First-principles data

formula, space group, theory, ρ_calc [g/cc], E_compound − E_competing phases [meV per atom], cohesive energy (E_coh) [eV per atom]
Mg3Ca4H14, "P-62m, no. 189", DFT-r2SCAN, 1.79, 1, 2.70